{"formula": "intermediate of the gas-phase oxidative addition RhCp + H2 → RhH2Cp", "case": "triplet, both the breaking and the forming bonds present", "xc": "ωB97X-D3(BJ)", "entropy at 298 K and 1 bar relative to the separated reactants [J/(mol K)]": -83.4, "total Hirshfeld charge on the first reactant's atoms [e]": 0.00, "net spin population on the first reactant's atoms": 1.93}
{"formula": "the reactant complex of the gas-phase reaction MoCl5 + HOSiH2OSiH2OH → Mo(OSiH2OSiH2OH)Cl4 + HCl", "case": "doublet; path: proton relay through the neighboring OH; second reactant: a molecular model of a pair of neighbouring silanols; surface modeled: silica", "xc": "ωB97X-D3(BJ)", "entropy at 298 K and 1 bar relative to the separated reactants [J/(mol K)]": -187.8, "total Hirshfeld charge on the first reactant's atoms [e]": -0.14, "net spin population on the first reactant's atoms": 1.00}
{"formula": "the reactant complex of the gas-phase ligand exchange WF6 + AlCl3 → WClF5 + AlCl2F", "case": "singlet", "xc": "ωB97X-D3(BJ)", "entropy at 298 K and 1 bar relative to the separated reactants [J/(mol K)]": -136.4, "total Hirshfeld charge on the first reactant's atoms [e]": 0.28}
{"formula": "gas-phase PtCl2(CO)2 + AlI3 ligand-exchange product complex before dissociation into PtClI(CO)2 and AlClI2", "case": "total electron spin 0", "xc": "ωB97X-D3(BJ)", "entropy at 298 K and 1 bar relative to the separated reactants [J/(mol K)]": -168.8, "Cl-Al distance (additional bond between the two reactants) [Å]": 2.29, "Cl-Al Mayer bond order (additional bond between the two reactants)": 0.69, "total Hirshfeld charge on the first reactant's atoms [e]": 0.23}
{"formula": "complex of Nb(SiH3)I4 with SiH3I resulting from gas-phase silyl group transfer between NbI5 and Si2H6", "case": "total electron spin 0", "xc": "ωB97X-D3(BJ)", "entropy at 298 K and 1 bar relative to the separated reactants [J/(mol K)]": -158.3, "Nb-H distance (additional bond between the two reactants) [Å]": 2.04, "Nb-H Mayer bond order (additional bond between the two reactants)": 0.34, "I-Si distance (additional bond between the two reactants) [Å]": 3.00, "I-Si Mayer bond order (additional bond between the two reactants)": 0.28, "total Hirshfeld charge on the first reactant's atoms [e]": 0.00}
{"formula": "reactant complex of the gas-phase abstraction Ni(dmap)2 + H → Ni(CH3N(CH3)CH2CH(CH2)O)(dmap) + H2", "case": "doublet; dmap: 1-dimethylamino-2-propoxide", "xc": "ωB97X-D3(BJ)", "entropy at 298 K and 1 bar relative to the separated reactants [J/(mol K)]": -90.9, "Ni-H distance (additional bond between the two reactants) [Å]": 1.44, "Ni-H Mayer bond order (additional bond between the two reactants)": 0.91, "total Hirshfeld charge on the first reactant's atoms [e]": 0.03, "net spin population on the first reactant's atoms": 0.96}
{"formula": "the product complex of the gas-phase ligand exchange Rh(CH2CHCH2)3 + SiH2Cl2 → RhH(CH2CHCH2)2 + SiHCl2CH2CHCH2", "case": "singlet", "xc": "ωB97X-D3(BJ)", "entropy at 298 K and 1 bar relative to the separated reactants [J/(mol K)]": -164.2, "Rh-Si distance (additional bond between the two reactants) [Å]": 2.33, "Rh-Si Mayer bond order (additional bond between the two reactants)": 0.62, "Rh-H distance (additional bond between the two reactants) [Å]": 1.61, "Rh-H Mayer bond order (additional bond between the two reactants)": 0.50, "total Hirshfeld charge on the first reactant's atoms [e]": 0.16}
{"formula": "intermediate in the gas-phase formation of MoHF5 and Al(CH3)2F from MoF6 and AlH(CH3)2 via ligand exchange", "case": "S = 0, new bonds formed and old bonds not yet broken", "xc": "ωB97X-D3(BJ)", "entropy at 298 K and 1 bar relative to the separated reactants [J/(mol K)]": -154.4, "Mo-Al distance (additional bond between the two reactants) [Å]": 3.06, "Mo-Al Mayer bond order (additional bond between the two reactants)": 0.14, "total Hirshfeld charge on the first reactant's atoms [e]": -0.16}
{"formula": "reactant complex of the gas-phase reaction Si(CH3)3(N(CH3)2) + HOSiH2OSiH2OH → Si(CH3)3(OSiH2OSiH2OH) + HN(CH3)2", "case": "singlet; path: proton relay through the neighboring OH; second reactant: a molecular model of a pair of neighbouring silanols; surface modeled: silica", "xc": "ωB97X-D3(BJ)", "entropy at 298 K and 1 bar relative to the separated reactants [J/(mol K)]": -195.5, "total Hirshfeld charge on the first reactant's atoms [e]": 0.17}
{"formula": "ReF6···SiH3 pre-reaction complex for gas-phase abstraction leading to ReF5 + SiH3F", "case": "multiplicity = 3", "xc": "ωB97X-D3(BJ)", "entropy at 298 K and 1 bar relative to the separated reactants [J/(mol K)]": -77.2, "total Hirshfeld charge on the first reactant's atoms [e]": 0.03, "net spin population on the first reactant's atoms": 1.02}
{"formula": "entrance-channel complex of SiCl3(CH2CH2CH3)(g) + Si(OH)(OSiH3)3(g) → Si(OSiH3)3(OSiCl2(CH2CH2CH3))(g) + HCl(g)", "case": "singlet; second reactant: a molecular model of a lone silanol; surface modeled: silica", "xc": "ωB97X-D3(BJ)", "entropy at 298 K and 1 bar relative to the separated reactants [J/(mol K)]": -195.9, "total Hirshfeld charge on the first reactant's atoms [e]": 0.11}
{"formula": "reactant complex of the gas-phase ligand exchange AlH(CH3)2 + SiH3N(CH3)2 → AlH(N(CH3)2)(CH3) + SiH3CH3", "case": "total electron spin 0", "xc": "ωB97X-D3(BJ)", "entropy at 298 K and 1 bar relative to the separated reactants [J/(mol K)]": -196.7, "total Hirshfeld charge on the first reactant's atoms [e]": -0.29}